crystal & system & theory & remark & result \\
\hline
Cu$_2$O(100) with 5.6×10¹⁴ cm⁻² bridging OH (copper native oxide model) & reaction aniline → NHPh* + H* (by N-H scission), supercell area 1.43 nm², p$_{gas}$ = 10 Pa & transition-state theory on optB88-vdW//r2SCAN+rVV10 & r2SCAN+rVV10 missed its lab check on sticking probabilities; the product can fall back, so it assumes a further step that takes 1 s; with estimated vibrations & log10 of the net rate per site in s⁻¹, ignoring competing reactions (150 °C) -3.6; log10 of the net rate per site in s⁻¹, ignoring competing reactions (250 °C) -5.6; log10 of the net rate per site in s⁻¹, ignoring competing reactions (350 °C) -7.0; log10 of the net rate per site in s⁻¹, ignoring competing reactions (450 °C) -7.9 \\
a-Si$_3$N$_4$ slab terminated by NH$_2$ (4.3 nm⁻²) and NH (4.3 nm⁻²) & reaction RuO4 → RuO4* (in which the surface's Si-N bond parts) at a full inhibitor layer of 2,2,6,6-tetramethyl-3,5-heptanedione (enol) (bound by Hthd + NH2* → C11H19O2* + NH3; 1.7 per nm²), less one molecule per cell,, supercell area 1.16 nm², p$_{gas}$ = 10 Pa & transition-state theory on rev-vdW-DF2//r2SCAN+rVV10 & not checked against measurements; from a constrained structure, not a true saddle; its edge-sharing tetrahedra may be unusually reactive; one patch of a glass that a learned potential made; the final products' energy is unknown; the reference layer relaxed to a lower form; the slab has a lower form; with estimated vibrations & log10 of the net rate per site in s⁻¹, ignoring competing reactions (150 °C) -43.8; log10 of the net rate per site in s⁻¹, ignoring competing reactions (250 °C) -35.2; log10 of the net rate per site in s⁻¹, ignoring competing reactions (350 °C) -29.4 \\
amorphous Al$_2$O$_3$ surface with an OH density of 7.2 nm⁻² & reaction [C2H3O2]* + Mo(cht)(CO)3 → [C2H3O2]Mo(cht)(CO)2* + CO (Mo(cht)(CO)3 = tricarbonyl(cycloheptatriene)molybdenum) at a full inhibitor layer of acetic acid (bound by AcOH + OH* → C2H3O2* + H2O; 5.4 per nm²), less one molecule per cell,, supercell area 1.11 nm², p$_{gas}$ = 10 Pa & transition-state theory on ωB97M-V//r2SCAN+rVV10 & not checked against measurements; from a constrained structure, not a true saddle; one patch of a glass that a learned potential made; the reference layer relaxed to a lower form; the slab has a lower form; with estimated vibrations & log10 of the net rate per site in s⁻¹, ignoring competing reactions (150 °C) -12.4; log10 of the net rate per site in s⁻¹, ignoring competing reactions (250 °C) -10.4; log10 of the net rate per site in s⁻¹, ignoring competing reactions (350 °C) -9.1 \\
amorphous SiO$_2$ surface with an OH density of 4.1 nm⁻² & reaction [C4H12NSi]* + Ru(PhEt)(Et-chd) → [C4H12NSi]Ru(PhEt)* + Et-chd (Ru(PhEt)(Et-chd) = (1-ethyl-1,4-cyclohexadiene)(ethylbenzene)ruthenium) at a full inhibitor layer of bis(dimethylamino)dimethylsilane (bound by SiMe2(NMe2)2 + H* → SiC4H12N* + C2H7N; 2.1 per nm²), supercell area 1.45 nm², p$_{gas}$ = 10 Pa & transition-state theory on optB88-vdW//r2SCAN+rVV10 & not checked against measurements; a spectator ligand has slipped on or left its metal; from a constrained structure, not a true saddle; one patch of a glass that a learned potential made; the separated products may be too high; the slab has a lower form; the true top may be higher; with estimated vibrations & log10 of the net rate per site in s⁻¹, ignoring competing reactions (150 °C) -31.4; log10 of the net rate per site in s⁻¹, ignoring competing reactions (250 °C) -25.8; log10 of the net rate per site in s⁻¹, ignoring competing reactions (350 °C) -22.0 \\
Si(100)-(2×1) with H-Si-Si-H surface dimers (one H per dimer atom) & reaction Si-H* + Si3H8 → Si-SiH2(SiH3)* + SiH4, supercell area 1.18 nm², p$_{gas}$ = 10 Pa & transition-state theory on r2SCAN+rVV10 & this method missed its lab check on sticking probabilities; with estimated vibrations & log10 of the net rate per site in s⁻¹, ignoring competing reactions (150 °C) -22.6; log10 of the net rate per site in s⁻¹, ignoring competing reactions (250 °C) -18.5; log10 of the net rate per site in s⁻¹, ignoring competing reactions (350 °C) -15.6; log10 of the net rate per site in s⁻¹, ignoring competing reactions (450 °C) -13.6 \\
bare Ru(0001) surface & reaction RuCp2 → C10H9Ru* + H* (by C-H scission; RuCp2 = bis(cyclopentadienyl)ruthenium) at a full inhibitor layer of trimethoxy(propyl)silane (bound by Si(nPr)(OMe)3 → SiC6H15O3* + ½ H2; 1.9 per nm²), supercell area 1.57 nm², p$_{gas}$ = 10 Pa & transition-state theory on r2SCAN+rVV10 & not checked against measurements; assumes that the H is carried off; the inhibitors move aside, over an unknown barrier; with estimated vibrations & log10 of the net rate per site in s⁻¹, ignoring competing reactions (150 °C) -1.6; log10 of the net rate per site in s⁻¹, ignoring competing reactions (250 °C) -1.4; log10 of the net rate per site in s⁻¹, ignoring competing reactions (350 °C) -1.2 \\
bare Cu(111) surface & reaction [C2H5O]* + Hf(MeCp)2Me(OMe) → Me* + [C2H5O]Hf(MeCp)2(OMe) (Hf(MeCp)2Me(OMe) = methoxo(methyl)bis(methylcyclopentadienyl)hafnium) at a full inhibitor layer of ethanol (bound by EtOH → C2H5O* + ½ H2; 4.7 per nm²), supercell area 1.48 nm², p$_{gas}$ = 10 Pa & transition-state theory on r2SCAN+rVV10 & not checked against measurements; an unconfirmed saddle; the separated products may be too high; with estimated vibrations & log10 of the net rate per site in s⁻¹, ignoring competing reactions (150 °C) -10.5; log10 of the net rate per site in s⁻¹, ignoring competing reactions (250 °C) -8.9; log10 of the net rate per site in s⁻¹, ignoring competing reactions (350 °C) -7.8 \\
bare Mo(110) surface & reaction Mo(NMe2)4 → C8H23MoN4* + H* (by C-H scission; Mo(NMe2)4 = tetrakis(dimethylamido)molybdenum) at a full inhibitor layer of butanethiol (bound by BuSH → C4H9S* + ½ H2; 5.9 per nm²), less one molecule per cell,, supercell area 1.54 nm², p$_{gas}$ = 10 Pa & transition-state theory on optB88-vdW//r2SCAN+rVV10 & not checked against measurements; a higher saddle may lie on the way; a product has no bond to the surface, and might desorb; an unconfirmed saddle; its electronic state is in doubt; with estimated vibrations & log10 of the net rate per site in s⁻¹, ignoring competing reactions (150 °C) -38.1; log10 of the net rate per site in s⁻¹, ignoring competing reactions (250 °C) -31.9; log10 of the net rate per site in s⁻¹, ignoring competing reactions (350 °C) -27.6 \\